Computed values

formula & symmetry & case & theory & elastic strain energy [meV per atom] & uniaxial tensile stress (negative in compression) [GPa] \\
\hline
BCT-zinc oxide & - & +1% uniaxial strain along [001] & SevenNet-l3i5 (machine-learned potential) & 0.443 & 1.099 \\
NbTi4N5 & R-3m, no. 166 & -0.8% uniaxial strain along [0001] & PET-OMat-S (machine-learned potential) & 0.526 & -2.196 \\